First-principles data

At the HSE06 on r2SCAN geometries level, titanium-doped R3m InGaZnO4 with a dopant concentration of 1.4×10²¹ cm⁻³ (11.1% of the gallium sites) (Ga/Zn layer-ordered crystal, periodic neutral dopants, pristine r2SCAN cell, no SOC) (remark: not checked against measurements) shows an E_F − E_C of 1.275 eV.